Simulation summary

Crystal & Symmetry & Case & Functional & Remark & Result \\
\hline
LaAu2Zn2 & I4/mmm & +1.5% uniaxial strain along [001] & PBEsol & - & lowest optical phonon at the zone centre (negative if imaginary) 58.80 cm⁻¹ \\
CdSc2ZrO & P4/mmm, #123 & - & MACE-MPA-0 (machine-learned potential) & - & lowest optical phonon at the zone centre (negative if imaginary) 128.5 cm⁻¹ \\
MgCdHg2Se4 & I-42m & -0.8% uniaxial strain along [100] & HSE06 & - & lowest optical phonon at the zone centre (negative if imaginary) 26.37 cm⁻¹ \\
ordered CsLiTe0.75Se0.25 & I4mm, #107 & - & PET-MAD-S 1.6 (machine-learned potential) & - & lowest optical phonon at the zone centre (negative if imaginary) 45.54 cm⁻¹ \\
NbPt2 & Immm, #71 & [010] axis strained uniaxially by +3% & PBEsol & - & lowest optical phonon at the zone centre (negative if imaginary) 99.31 cm⁻¹ \\
LaAuSi & Pmmm & - & PET-MAD-S 1.6 (machine-learned potential) & - & lowest optical phonon at the zone centre (negative if imaginary) 58.43 cm⁻¹ \\
SrC6 & R-3m & - & HSE06 & - & lowest optical phonon at the zone centre (negative if imaginary) 87.61 cm⁻¹ \\
Y2BiO2 & I4/mmm & -1.2% biaxial strain in the (100) plane & SevenNet-l3i5 (machine-learned potential) & - & lowest optical phonon at the zone centre (negative if imaginary) 60.42 cm⁻¹ \\
ordered Mg0.2Cd0.8S0.4Te0.6 & R3m, #160 & - & r2SCAN & - & lowest optical phonon at the zone centre (negative if imaginary) 22.35 cm⁻¹; mean lattice thermal conductivity at 300 K 3.401 W/(m K); lattice thermal conductivity across the c axis at 300 K 3.817 W/(m K); mean lattice thermal conductivity at 300 K with a single isotope of each element 3.446 W/(m K) \\
InFeB2O6 & R-3, #148 & [11-20] axis strained uniaxially by -2% & PBEsol & not the ground state & lowest optical phonon at the zone centre (negative if imaginary) 165.2 cm⁻¹ \\
niobium(IV) sulfide & R-3m, #166 & -1.5% biaxial strain parallel to (0001), zero out-of-plane strain & rVV10 & - & lowest optical phonon at the zone centre (negative if imaginary) 210.3 cm⁻¹ \\
Ba3Al2Zn & P4/mmm, #123 & - & PBEsol & - & lowest optical phonon at the zone centre (negative if imaginary) 54.52 cm⁻¹ \\
TiAuZnSi & Pmmm & - & PET-OMAD-S (machine-learned potential) & - & lowest optical phonon at the zone centre (negative if imaginary) 88.87 cm⁻¹ \\
Ti3Se4Te2 & P3m1, #156 & - & r2SCAN+D3(BJ) & - & lowest optical phonon at the zone centre (negative if imaginary) 22.48 cm⁻¹ \\
CaZrIr2 & P4/mmm & -4.5% biaxial strain in the (001) plane, other dimensions held & PBEsol & - & lowest optical phonon at the zone centre (negative if imaginary) 97.80 cm⁻¹ \\
La2GaNiO6 & R-3, #148 & - & r2SCAN & - & lowest optical phonon at the zone centre (negative if imaginary) -182.3 cm⁻¹ \\